Computed values

[HSE06] near-interface O interstitial in SiO2/Si(111), depth 0.7 Å in Si (interface 2), bonded to 2 Si in charge state 0 and to 2 Si in charge state -2 (remark: one site in one model; one charge is only metastable; its rebonding leaves an atom further out short of a bond; its depth differs with its charge; this method missed its lab check): transition level above valence band of Si (-1/-2) = 1.38 eV, transition level below conduction band of Si (-1/-2) = -0.26 eV, transition level above valence band of amorphous SiO2 (-1/-2) = 5.02 eV, transition level below conduction band of amorphous SiO2 (-1/-2) = 2.45 eV
[TASK] O vacancy near the interface of HfO2/SiO2 on Si(001) (model 2), depth 1.1 Å into a-HfO2 from the second SiO2–HfO2 interface (interface 3), mixed 2 Hf + 1 Si coordination (remark: one site in one model; includes a wider rearrangement of the stack; not converged with the cell's size; a lower structure may be missing; the same calculation in HSE06 missed its lab check): transition level above valence band of Si (+2/0) = 0.58 eV
[r2SCAN] near-interface H interstitial in Si3N4/Si(111), 0.3 Å into Si, measured from interface 1, 1 N bonds (q = +1), 1 Si bonds (q = -1) (remark: one site in one model; one charge is only metastable; its depth differs with its charge; the same calculation in HSE06 missed its lab check): transition level above valence band of Si (+1/0) = 1.23 eV, transition level above valence band of Si (+1/-1) = 1.15 eV
[HISS] B_Si–H complex near the Si(001)/HfO2 interface, d = 0.0 Å from interface 1 (upper Si(001)/a-HfO2 interface) into amorphous HfO2 (remark: one site in one model; a metastable level in HSE06; the passivant doesn't stay bonded at the defect; the same calculation in HSE06 missed its lab check): transition level above valence band of Si (-1/-2) = 0.63 eV
[HISS] ordinary Si-Si bond with one extra F, near the interface of Si4O5N2 with Si(001), within non-crystalline Si4O5N2, 0.1 Å from interface no. 2 (remark: one site in one model; the defect moves or rebonds away from this site; includes a wider rearrangement of the stack; its depth differs with its charge; the same calculation in HSE06 missed its lab check): transition level above valence band of Si (0/-1) = 0.97 eV
[HSE06] N on Si's site near the interface of pseudomorphic Si0.75Ge0.25 on Si(001), 3.7 Å into the Si from interface 1, at a site bonded to 4 Si (remark: one site in one model; this method missed its lab check): transition level above valence band of Si (0/-1) = 0.88 eV, transition level below conduction band of Si (0/-1) = 0.24 eV